Within optB86b-vdW, CuAuCl4 (space group C2/c) is found to have a formation energy of -0.52 eV per atom.
MgNa2F4 (space group #55) was studied in r2SCAN meta-GGA, where its formation energy equals -3.34 eV per atom.